Computed values

optB88-vdW//r²SCAN+rVV10 predicts that the reaction [CH3O]* + Ru(EtCp)2 → EtCp* + [CH3O]Ru(EtCp)* (Ru(EtCp)2 = bis(ethylcyclopentadienyl)ruthenium) at a full inhibitor layer of trimethoxy(phenyl)silane (bound by SiPh(OMe)3 → SiC8H11O2* + CH3O*; 1.1 per nm²), less one molecule per cell, on clean TiN(100) (1.78 nm² supercell) (remark: not checked against measurements) has a reaction energy to the adsorbed products, relative to the separated reactants of 0.27 eV. DFT-r2SCAN predicts that an O atom (bonded to 2 In and 2 Zn; 2.83 Å from the defect) at an O vacancy holding one H (charge -1; as H on metal; the missing O was bonded to 1 In and 3 Zn; nearest metals Zn at 1.7 Å, In at 2.0 Å, Zn at 2.3 Å, Zn at 3.1 Å and Zn at 3.2 Å) in low-density a-InGaZnO4 (ρ = 4.75 g/cm³) (remark: such values missed their lab check; a learned potential made the glass; it may ionize in a larger cell; metals trap two of the electrons, and in HSE06 such forms are almost never as stable as charge +1) has a ¹⁷O quadrupolar coupling constant C_Q of 2.83 MHz and an asymmetry parameter of the nuclear quadrupole interaction of 0.57. ωB97M-V/SMD//B3LYP-D4 with no outer waters gives [Ru(OH)5(H2O)]⁻ in aqueous solution (octahedral structure, 2S + 1 = 3) a lowest Ru–OH Wiberg bond index of 0.55, a highest WBI among the Ru–OH bonds of 0.67 and a Ru–OH2 Wiberg bond index of 0.22. harmonic transition-state theory on r²SCAN+rVV10//rev-vdW-DF2 predicts that CH3CHCH2* → CH3CHCH* + H* on the Si-terminated tetragonal WSi2(112) surface (remark: the same calculation in rev-vdW-DF2 missed its lab check on barriers) has a log10(k_f/s⁻¹) at 200 °C of 1.3, a log10(k_f/s⁻¹) at 300 °C of 3.4, a log10(k_f/s⁻¹) at 400 °C of 4.8, a log10 of the reverse reaction rate per site in s⁻¹ at unit coverages and 300 °C of 1.3 and a log10 of the fraction of gas-phase collisions with the surface that lead to reaction at 300 °C of -1.6. r²SCAN+rVV10 predicts that MoF6 adsorbed on an amorphous Si3N4 surface carrying 4.3 NH2 and 4.3 NH groups per nm² (not dissociated, surface concentration 0.86E14 cm-2) (remark: not checked against measurements; the gap nearly closes, so it's sensitive to the cell and method; one small patch, and a learned potential made the glass; the surface is metastable, as it has a lower form; at best metastable, as a reacted form is lower in r2SCAN+rVV10) has an E_ads (negative for stable adsorption) of -1.23 eV. optB88-vdW//rev-vdW-DF2 gives the reaction Mo(PF3)6* → Mo(PF3)5* + PF3* on Si-terminated Mo3Si(110) (remark: this method puts whole depositions too far uphill; a ligand is bound by another atom than usual) a reaction energy with each species adsorbed separately of -0.98 eV. r²SCAN+rVV10 predicts that the 180° DW on (10-10) in wurtzite-type Ga0.870B0.130N (IDB* zigzag inversion boundary, a single random decoration of 216 lattice sites) has a single-domain lattice constant a of 3.101 Å and a monodomain lattice parameter c of 5.046 Å. DFT-r2SCAN predicts that zinc- and silicon-codoped wurtzite AlN, with 16.7% and 16.7% of cation sites occupied, respectively ((0001) film, 0% biaxial strain, one Al32Zn8Si8N48 SQS) (remark: not checked against measurements) has an a-axis lattice parameter of 3.103 Å and a lattice constant c of 5.005 Å. rev-vdW-DF2 predicts that the reaction H2O* + Cl* → HCl* + OH* on Al-terminated γ-TiAl(110) has an O-H bond length in the transition state (breaking bond) of 1.41 Å, a transition-state H–Cl distance for the bond being formed of 1.45 Å, a ν‡ (magnitude of the imaginary frequency, fixed slab) of 275 cm⁻¹, a net charge on the adsorbate at the saddle point (Bader partitioning) of -0.98 e and a zero-point vibrational energy correction to the forward reaction barrier of -0.12 eV. r²SCAN+rVV10 predicts that the etch step *AgCl + *Cl → AgCl2(g) (the Ag is an adatom, and takes Cl from the terrace) on Ag(111) bearing 0.9 terrace Cl per nm² (1.15 nm² surface cell) (remark: not checked against measurements) has a ΔE_rxn (to adsorbed products) of 0.00 eV and a ΔE_r to the lowest-energy adsorbed product found of -0.13 eV. r²SCAN with half a core hole gives an O atom (neighbours Zn at 1.98 Å (which has 6 O), In at 2.07 Å (6 O), In at 2.11 Å (6 O)) in amorphous In-Ga-Zn oxide (In:Ga:Zn = 5:1:3) (defect-free, quenched sample 1, 1 eV broadening, energy scale calibrated to ZnO's measured peak) (remark: not checked against measurements; a learned potential made the glass) an O K-edge absorption intensity at the top of peak 1 of 5 (as a cross section) of 0.90 Mb, a X-ray absorption cross-section σ at the 2nd of 5 O K-edge peaks of 0.76 Mb, an oxygen K-edge X-ray absorption cross section at peak 3 of 5 of 0.76 Mb, an O K-edge XAS peak cross-section (peak 4 of 5) of 0.73 Mb and an O K-edge XAS peak cross-section (peak 5 of 5) of 0.76 Mb. optB88-vdW//rev-vdW-DF2 gives the reaction CH3C(C)C* → CH3CC* + C* on Rh(111) (remark: the same calculation in rev-vdW-DF2 missed its lab check) a barrier height from the adsorbed reactant to the transition state of 1.07 eV. DFT-r2SCAN predicts that an O atom (neighbours Ga at 1.89 Å (which has 4 O), Ga at 1.94 Å (3 O), In at 2.23 Å (5 O), In at 2.24 Å (6 O); 2.74 Å from the defect) at an O vacancy (charge +1; the missing O was bonded to 3 Ga; nearest metals Ga at 1.8 Å, Ga at 2.3 Å, Ga at 2.7 Å, Ga at 2.9 Å and Ga at 3.0 Å) in amorphous InGaO_x (In/Ga = 1/2) (remark: not checked against measurements; a learned potential made the glass; it may ionize in a larger cell; this form is never the stable one in HSE06) has an isotropic hyperfine interaction constant of the ¹⁷O nucleus of -69.6 MHz, a ¹⁷O hyperfine coupling A_xx (smallest-magnitude principal value) of -62.0 MHz, a principal ¹⁷O hyperfine coupling constant of intermediate magnitude of -62.2 MHz and a ¹⁷O hyperfine coupling A_zz (largest-magnitude principal value) of -84.6 MHz. optB88-vdW//rev-vdW-DF2 gives MoCl4 adsorbed on the Mo(110) surface (remark: the same calculation in rev-vdW-DF2 missed its lab check on binding energies; some starts fell apart, so it may be short-lived) a harmonic Gibbs free energy of adsorption at 10 Pa and 200 °C of -4.20 eV, a harmonic Gibbs free energy of adsorption at 10 Pa and 300 °C of -3.91 eV and a harmonic Gibbs free energy of adsorption at 10 Pa and 400 °C of -3.63 eV. r²SCAN-D4//ωB97X-D3(BJ) predicts that the gas-phase dissociative ionization e⁻ + AlMe2(iBu) → AlMe(iBu) + CH3⁺ + 2 e⁻ (remark: not checked against measurements) has a thermodynamic energy threshold E_thr at 0 K of 13.40 eV. rev-vdW-DF2//r²SCAN+rVV10 gives SiCl4 adsorbed on fluorinated rutile SnO2(110), with 4.7 terminal F and 4.7 bridging F per nm² (coverage 0.78 per nm², intact) (remark: not checked against measurements; depends on the slab's thickness; at best metastable, as a reacted form is lower in r2SCAN+rVV10) an E_ads (negative for stable adsorption) of -0.35 eV.